First-principles data

zinc-blende GaAs in F-43m, interstitial As, net spin 0 μB at charge +1 and 1 μB at charge 0, in a metastable form at charge 0 by HSE06 hybrid DFT (remark: such values missed their lab check) -> structural relaxation energy of the q = +1 state from the atomic positions of the q = 0 state 0.75 eV